At the ωB97X-D3(BJ) level, gaseous Mo(SiH3)2Cl4 shows a molecular dipole moment of 0.70 D.

According to ωB97M-V without VV10//ωB97X-D3(BJ), gaseous PdCpF (name: (cyclopentadienyl)fluoropalladium) (remark: a ground state's spin is unsure) has a molecular dipole moment of 5.36 D.

According to scalar-relativistic r²SCAN, a free pair of neutral krypton and niobium atoms (lowest electronic state found, positive if the Nb end is positive) has a μ(R = 0.7 Å) of -1.48 D, a μ(R = 0.8 Å) of -1.40 D, a μ(R = 0.9 Å) of -0.98 D, a μ(R = 1 Å) of -0.36 D, a μ(R = 1.1 Å) of -1.53 D and a μ(R = 1.2 Å) of -0.98 D.

According to scalar-relativistic r²SCAN, a free pair of neutral beryllium and scandium atoms (lowest electronic state found, positive if the Sc end is positive) has a μ(R = 0.7 Å) of 3.30 D, a μ(R = 0.8 Å) of 3.88 D, a μ(R = 0.9 Å) of 4.37 D, a μ(R = 1 Å) of 4.71 D, a μ(R = 1.1 Å) of 4.88 D and a μ(R = 1.2 Å) of 4.85 D.

At the ωB97X-D3(BJ) level, gaseous Ir(cod)I (cod: 1,5-cyclooctadiene) shows a molecular dipole moment of 5.00 D.

According to ωB97M-V without VV10//ωB97X-D3(BJ), gaseous TaCl4(OMe) (name: tetrachloro(methoxo)tantalum) has a molecular dipole moment of 3.97 D.

At the ωB97M-V without VV10//ωB97X-D3(BJ) level, gaseous SiH3(nPr) (name: propylsilane) shows a molecular dipole moment of 0.88 D.

At the ωB97M-V without VV10//ωB97X-D3(BJ) level, gaseous GeH2(CF3) (name: dihydrido(trifluoromethyl)germanium) shows a molecular dipole moment of 2.25 D.

According to ωB97M-V without VV10//ωB97X-D3(BJ), gaseous BaCl2 (name: barium dichloride) has a molecular dipole moment of 6.86 D.

According to scalar-relativistic r²SCAN, a free pair of neutral neon and platinum atoms (lowest electronic state found, positive if the Pt end is positive) has a μ(R = 0.25 Å) of 1.98 D, a μ(R = 0.3 Å) of 1.27 D, a μ(R = 0.35 Å) of 0.88 D, a μ(R = 0.4 Å) of 0.04 D, a μ(R = 0.45 Å) of -1.06 D and a μ(R = 0.5 Å) of -0.52 D.

At the PBE0-D3(BJ) level, gaseous BiHMe2 shows a dipole moment μ of 0.67 D, a HOMO level of -6.83 eV, a calculated HOMO-LUMO energy gap of 6.44 eV, a zero-point vibrational energy (ZPVE) of 205.1 kJ mol⁻¹, a S°(298 K) of 336 J/(mol K) and a harmonic wavenumber of the most intense infrared absorption of 1795 1/cm.

According to ωB97M-V without VV10//ωB97X-D3(BJ), gaseous SnMe3(CH2tBu) (name: trimethyl(neopentyl)tin) has a molecular dipole moment of 0.26 D.

At the ωB97M-V without VV10//ωB97X-D3(BJ) level, gaseous GeMe(NH2)3 (name: triamino(methyl)germane) shows a molecular dipole moment of 1.15 D.

According to ωB97M-V without VV10//ωB97X-D3(BJ), gaseous LaF3 (name: lanthanum trifluoride) has a molecular dipole moment of 3.27 D.

According to PBE0-D3(BJ), gaseous AlH2(MeCp) has a permanent dipole moment of 1.87 D, a HOMO energy of -6.37 eV, a calculated HOMO–LUMO energy gap of 6.16 eV, a zero-point vibrational energy (ZPVE) of 328.1 kJ mol⁻¹ and a S°(298 K) of 357 J/(mol K).

At the ωB97M-V without VV10//ωB97X-D3(BJ) level, gaseous PH2(NCO) (name: (isocyanato)phosphine) shows a molecular dipole moment of 2.16 D.

At the PBE0-D3(BJ) level, gaseous [GaMe2(OAc)]2 shows a dipole moment μ of 0.01 D, a HOMO level of -7.43 eV, a calculated HOMO-LUMO energy gap of 6.98 eV, a zero-point vibrational energy (ZPVE) of 653.2 kJ mol⁻¹, a S°(298 K) of 654 J/(mol K) and a harmonic wavenumber of the most intense infrared absorption of 1663 1/cm.

At the PBE0-D3(BJ) level, gaseous GaMe(NH2)2 (remark: a structure keeps a stray imaginary mode) shows a dipole moment μ of 0.26 D, a HOMO level of -6.63 eV, a calculated HOMO-LUMO energy gap of 6.16 eV, a zero-point vibrational energy (ZPVE) of 225.3 kJ mol⁻¹, a S°(298 K) of 371 J/(mol K) and a harmonic wavenumber of the most intense infrared absorption of 705 1/cm.

According to scalar-relativistic r²SCAN, a free pair of neutral titanium and thallium atoms (lowest electronic state found, positive if the Tl end is positive) has a μ(R = 2.2 Å) of -2.17 D and a μ(R = 2.4 Å) of -2.46 D.

At the ωB97M-V without VV10//ωB97X-D3(BJ) level, gaseous ZrCl3(NC4H8) (name: trichloro(pyrrolidino)zirconium) shows a molecular dipole moment of 3.96 D.

According to PBE0-D3(BJ), gaseous Al(iPr-amd)3 (iPr-amd: N,N'-diisopropylacetamidinato) has a dipole moment μ of 0.19 D, a HOMO level of -5.24 eV, a calculated HOMO-LUMO energy gap of 5.01 eV, a zero-point vibrational energy (ZPVE) of 1937.5 kJ mol⁻¹, a S°(298 K) of 936 J/(mol K) and a harmonic wavenumber of the most intense infrared absorption of 1607 1/cm.

At the PBE0-D3(BJ) level, gaseous Hf(NMe2)4(NMe3) shows a dipole moment μ of 3.40 D, a HOMO level of -5.06 eV, a calculated HOMO-LUMO energy gap of 4.71 eV, a zero-point vibrational energy (ZPVE) of 1175.8 kJ mol⁻¹, a S°(298 K) of 733 J/(mol K) and a harmonic wavenumber of the most intense infrared absorption of 2942 1/cm.

According to PBE0-D3(BJ), gaseous Ga(SiH3)Cl2 has a dipole moment μ of 2.86 D, a HOMO level of -8.44 eV, a calculated HOMO-LUMO energy gap of 6.40 eV, a zero-point vibrational energy (ZPVE) of 71.1 kJ mol⁻¹, a S°(298 K) of 378 J/(mol K) and a harmonic wavenumber of the most intense infrared absorption of 843 1/cm.

According to PBE0-D3(BJ), gaseous Lu(NMe2)3 has a dipole moment μ of 0.20 D, a HOMO level of -5.51 eV, a calculated HOMO-LUMO energy gap of 4.21 eV, a zero-point vibrational energy (ZPVE) of 635.5 kJ mol⁻¹, a S°(298 K) of 537 J/(mol K) and a harmonic wavenumber of the most intense infrared absorption of 2947 1/cm.

According to ωB97M-V without VV10//ωB97X-D3(BJ), gaseous SiMe3(CF3) (name: trimethyl(trifluoromethyl)silane) has a molecular dipole moment of 3.16 D.

At the ωB97M-V without VV10//ωB97X-D3(BJ) level, gaseous SnCl(OMe) (name: chloro(methoxo)tin) shows a molecular dipole moment of 1.82 D.

According to ωB97M-V without VV10//ωB97X-D3(BJ), gaseous VO (name: vanadium monoxide) has a molecular dipole moment of 3.73 D.

According to scalar-relativistic r²SCAN, a free pair of neutral chromium and mercury atoms (lowest electronic state found, positive if the Hg end is positive) has a μ(R = 2.2 Å) of -0.18 D, a μ(R = 2.4 Å) of -0.22 D and a μ(R = 2.6 Å) of -0.23 D.

According to scalar-relativistic r²SCAN, a free pair of neutral technetium and gold atoms (lowest electronic state found, positive if the Au end is positive) has a μ(R = 0.4 Å) of -4.67 D, a μ(R = 0.45 Å) of -0.64 D, a μ(R = 0.5 Å) of -3.25 D, a μ(R = 0.6 Å) of -6.63 D, a μ(R = 0.7 Å) of -4.39 D and a μ(R = 0.8 Å) of -1.11 D.

At the PBE0-D3(BJ) level, gaseous ScCl2I shows a dipole moment μ of 0.06 D, a HOMO level of -8.07 eV, a calculated HOMO-LUMO energy gap of 4.84 eV, a zero-point vibrational energy (ZPVE) of 8.2 kJ mol⁻¹, a S°(298 K) of 356 J/(mol K) and a harmonic wavenumber of the most intense infrared absorption of 480 1/cm.

According to PBE0-D3(BJ), gaseous GeCl3(NH2) has a dipole moment μ of 2.30 D, a HOMO level of -8.66 eV, a calculated HOMO-LUMO energy gap of 7.01 eV, a zero-point vibrational energy (ZPVE) of 79.5 kJ mol⁻¹, a S°(298 K) of 373 J/(mol K) and a harmonic wavenumber of the most intense infrared absorption of 574 1/cm.

At the ωB97X-D3(BJ) level, gaseous triplet CuH(CH3O)Cl (remark: a species has a lower, rearranged form; a species is a high-lying triplet, not what would really form) shows a molecular dipole moment of 5.11 D.